Calculated properties

Q: What does PBE give for Zr₄InAlC₂ [P-6m2]?
A: The energy of formation is -0.74 eV/atom.